Calculated properties

With DD-r2SCANH with spin-orbit coupling, we obtain for CsSnS3 (P-1) a calculated energy band gap of 3.75 eV. Experiment gives it a band gap of 2.44 eV (triclinic).